| formula | space group | system | functional | remark | result |
|---|---|---|---|---|---|
| Ge7Si3 | I-4m2 | neutral Ge vacancy (site 3 of 4), 50-atom cell | mBJ | - | theoretical energy of the lowest unoccupied state relative to the highest occupied state 0.000 eV |
| Sc5GeTe4 | I4/m | - | BEEF-vdW | - | average DOS within approximately ±0.2 eV of the Fermi level 0.647 states/eV per atom |
| Hf3Ti5Zn2 | Amm2 | - | DFT (PBEsol) | doubtful: it relaxed to a cell whose proportions differ from the given one's by over 8% | theoretical bandgap 0.00 eV |
| Ni2B | I4/mcm | Te on the B site, substituted fraction x = 1/8 | HSE03 | - | average DOS within approximately ±0.4 eV of the Fermi level 0.338 states/eV per atom |
| GaAlPAs | P3m1 | Si on the P site, substituted fraction x = 1/9 | DFT (r2SCAN) | doubtful | substitution energy E_sub 2.44 eV |
| CoV (110) | Pm-3m | 10.1 Å slab | optB88-vdW | - | average DOS within approximately ±0.2 eV of the Fermi level 1.226 states/eV per atom; spin polarization near the Fermi level 48.42 %; largest local spin magnetic moment μ_spin 1.177 μB |
| YRuCu | C2/m | Ti on the Y site, substituted fraction x = 1/12 | r2SCAN+SOC | - | average DOS within approximately ±0.4 eV of the Fermi level 0.661 states/eV per atom |
| Rb2CaSn2Se4 | C2/m | - | BEEF-vdW | doubtful: it includes the strain energy of another functional's geometry | formation energy -1.09 eV per atom |
| ScNiAlO4 | Imma | neutral Ni vacancy, supercell size: 28 atoms, reference: pure elements | DFT (PBEsol) | not the ground state | formation enthalpy 1.42 eV |
| Hf3TiIr2Al16 | I4mm | - | hybrid DFT (HSE06) | - | average DOS within approximately ±0.4 eV of the Fermi level 0.313 states/eV per atom; E_mix (ref. Hf2IrAl8 and Ti2IrAl8, both P4/mmm) 2.342 meV atom⁻¹ |
| Ba2Zn2O2SeTe (11-20) | P3m1 | 6.3 Å slab | r2SCAN+D3(BJ)-ATM | - | surface energy σ 0.56 J m-2 |
| MnFe2Ni3 (100) | C2/m | 7.4 Å slab | r2SCAN+rVV10 | doubtful: it includes the strain energy of another functional's geometry | surface energy σ 2.56 J m-2 |